crystal & space group & case & method & substitutional energy [eV] \\
\hline
Al$_6$Ge$_5$ & R$\bar{3}$c & Ni$_{Al}$, site fraction 1/24 & r2SCAN meta-GGA & 0.88 \\